tetragonal Pb4SSe3 [P4/mmm, tetragonal], ε = -4.5% along [001], all other strain components zero; PET-OMat-S (machine-learned potential); lowest optical phonon frequency at Γ (imaginary shown as negative): -31.37 cm-1
cubic Al2CoCu [Fm-3m, cubic]; DFT-PBE; lowest optical phonon frequency at Γ (imaginary shown as negative): 151.9 cm-1
trigonal Pt2Pd [P-3m1, trigonal], with the lattice vectors of PdNi2; PET-OMat-S (machine-learned potential); lowest optical phonon frequency at Γ (imaginary shown as negative): 113.3 cm-1
HfSiC2 [P63mc]; PET-OMat-S (machine-learned potential); lowest optical phonon frequency at Γ (imaginary shown as negative): 41.65 cm-1
tetragonal Ca4AsBiO [I4mm, tetragonal]; DFT (LDA); lowest optical phonon frequency at Γ (imaginary shown as negative): 76.14 cm-1
cubic Zn3O4 [Fd-3m, cubic]; DFT-PBEsol; lowest optical phonon frequency at Γ (imaginary shown as negative): 88.98 cm-1
tetragonal In2Ti3Zr3C2 [P-4m2, tetragonal]; SevenNet-l3i5 (machine-learned potential); lowest optical phonon frequency at Γ (imaginary shown as negative): 89.62 cm-1
chalcopyrite-type SnZnP2; DFT-PBEsol; lowest optical phonon frequency at Γ (imaginary shown as negative): 78.80 cm-1
SrCdPF [P4/nmm], on the lattice of BaCdPF; DFT-PBE; lowest optical phonon frequency at Γ (imaginary shown as negative): 23.27 cm-1
tetragonal TiZrNb2O8 [P-42m, tetragonal]; DFT-PBE; lowest optical phonon frequency at Γ (imaginary shown as negative): 46.87 cm-1
rhombohedral Zn3CdMg2O6 [R3, rhombohedral], [0001] axis strained uniaxially by -1.2%; PET-OMat-S (machine-learned potential); lowest optical phonon frequency at Γ (imaginary shown as negative): 75.83 cm-1
tetragonal PtSr2SO6 [I4/m, tetragonal]; MACE-MPA-0 (machine-learned potential); lowest optical phonon frequency at Γ (imaginary shown as negative): -69.39 cm-1